With HSE06-D3//r2SCAN+rVV10, we obtain for Sn(NMe2)4 adsorbed on dried amorphous SiO2, with strained, exposed Si and 1.4 free OH per nm² (molecularly adsorbed at 0.69 per nm²) (remark: the same calculation in r2SCAN+rVV10 missed its lab check; one small patch, and a learned potential made the glass; the surface is metastable, as it has a lower form) an adsorption energy (negative if bound) of -3.34 eV.